Calculated properties

| Compound | Symmetry | Functional | Result |
|---|---|---|---|
| Sc2Bi | P4/nmm | r2SCAN+rVV10 | E_f -0.7 eV per atom |
| La5AsS4 | I4/mmm | r2SCAN | magnetic moment per atom 0.0 μB per atom |